DFT (PBEsol) predicts that Mo6Co7 in R-3m (+0.8% biaxial strain in the (0001) plane) has an electronic DOS in a window of about ±0.4 eV centered on the Fermi energy of 1.187 states/eV per atom, a spin polarization P close to the Fermi level of -5.52 %, a max. atomic spin moment m_s of 1.025 μ_B, a ΔE vs. the undeformed cell of 2.619 meV atom⁻¹ and a direction-averaged in-plane stress σ_ip (positive for tension) of 4.534 GPa.
DFT (PBE) predicts that L12 AgPt3 has an electronic DOS in a window of about ±0.4 eV centered on the Fermi energy of 0.854 states/eV per atom.